At the TASK level, monoclinic Ag2ZnGeSe2Te2 [C2] shows a conduction-band effective mass of 0.10 m_0. According to DFT-r2SCAN, tetragonal Cs4OI2 [I4/mmm] has a conduction-band effective mass of 0.37 m_0. According to DFT-PBEsol, tetragonal Hg3Zn4Te7 [I-4m2] (remark: doubtful: the gap is so narrow that the bands may be inverted) has a conduction-band effective mass of 0.02 m_0. At the DFT-PBEsol level, tetragonal Cs2NaInBr2Cl4 [I4/mmm] shows a conduction-band effective mass of 0.38 m_0. According to DFT-r2SCAN, tetragonal CsAgCdTe2 [I-4m2] has a conduction-band effective mass of 0.20 m_0. According to DFT-PBEsol, La3InCu4O8 [R-3m] has a conduction-band effective mass of 0.46 m_0. According to DFT-PBEsol, LiInTe2 [P3m1] has a conduction-band effective mass of 0.34 m_0. According to DFT-PBEsol, hexagonal Ba7CaO8 [P-6m2] has a conduction-band effective mass of 0.58 m_0. At the TASK level, cubic KNaLiAlH6 [F-43m] shows a conduction-band effective mass of 0.51 m_0. According to rSCAN, cubic ZrAuAl [F-43m] has a conduction-band effective mass of 0.39 m_0. According to rSCAN, rhombohedral Al3B4N7 [R3m] has a conduction-band effective mass of 0.42 m_0. According to DFT-r2SCAN, rhombohedral LiYTe2 [R-3m] has a conduction-band effective mass of 0.41 m_0. According to r²SCAN+rVV10, tetragonal Li2MgPbSe4 [I-4] (remark: doubtful) has a conduction-band effective mass of 0.51 m_0. At the DFT-PBEsol level, Ga2CS [I-42d] shows a conduction-band effective mass of 0.35 m_0. At the mBJ level, CsLiPdH2 [I4mm] shows a conduction-band effective mass of 0.45 m_0. At the DFT-r2SCAN level, monoclinic MgZnSi2As4 [Pc] shows a conduction-band effective mass of 0.31 m_0. At the TASK level, tetragonal Fr2LiScBr2Cl4 [I4/mmm] (remark: doubtful) shows a conduction-band effective mass of 3.89 m_0. At the DFT-r2SCAN level, rhombohedral Cd2Zn2S3Se [R3m] shows a conduction-band effective mass of 0.16 m_0. According to rVV10, trigonal ZrHf2S2Se4 [P3m1] has a conduction-band effective mass of 0.61 m_0. At the DFT-PBEsol level, monoclinic Rb2NaGaI4 [P2/m] shows a conduction-band effective mass of 0.49 m_0. According to DFT-PBEsol, triclinic RbGaBr6 [P1] (remark: doubtful) has a conduction-band effective mass of 1.96 m_0. According to DFT-r2SCAN, monoclinic AsSAt [P2_1/m] (remark: doubtful) has a conduction-band effective mass of 0.19 m_0. According to revTPSS, monoclinic Li2B2STe2Se [C2] has a conduction-band effective mass of 0.42 m_0. At the DFT-r2SCAN level, tetragonal Li2Ag2TiS4 [I-42m] (remark: doubtful) shows a conduction-band effective mass of 2.06 m_0.